Crystal  Space group  Case  Method  Remark  Result
NbScBa2O6  Pmm2  +2.4% biaxial strain in (010), no Poisson relaxation  PBEsol  doubtful  direction-averaged hole mass mh (harmonic mean) 1.639 m_0
Al3B3N5As  Cm  -  PBEsol  -  direction-averaged hole mass mh (harmonic mean) 0.565 m_0
LiCuIn2Se4  I-4  -  PBEsol  -  direction-averaged hole mass mh (harmonic mean) 0.217 m_0
Nb2VTaO10  Cm  -  r2SCAN  doubtful: the cells may differ in a second way, such as a distortion that only some of them made, so their differences needn't come from the stated change  direction-averaged hole mass mh (harmonic mean) 2.380 m_0
Bi2PbSe4  -  freestanding sheet, uniaxially strained in-plane by +2%, normal to a shortest lattice vector  SCAN  -  direction-averaged hole mass mh (harmonic mean) 0.788 m_0; strain energy per atom 2.234 meV/atom; 2D uniaxial stress σ (positive in tension) 1.642 N/m
PbHfO2S  P4/mmm  -  PBE  doubtful  direction-averaged hole mass mh (harmonic mean) 1.912 m_0
SnHfO4  Cmmm  -  PBEsol  -  direction-averaged hole mass mh (harmonic mean) 1.681 m_0
MgCd2ZnTe4  Pm  at 6 GPa  GLLB-SC  -  direction-averaged hole mass mh (harmonic mean) 0.298 m_0
Li2N2S3O3  C2  ε = +2% along [100], all other strain components zero  PBE+D3  doubtful  direction-averaged hole mass mh (harmonic mean) 2.034 m_0
TiSiO4  F-43m  -  LDA+U  doubtful  direction-averaged hole mass mh (harmonic mean) 1.628 m_0
geikielite (TiMgO3)  -  [11-20] axis strained uniaxially by -1%  PBE  doubtful  direction-averaged hole mass mh (harmonic mean) 2.411 m_0
SnHfSr2O6  P4/mcc  -  PBE  doubtful  direction-averaged hole mass mh (harmonic mean) 2.386 m_0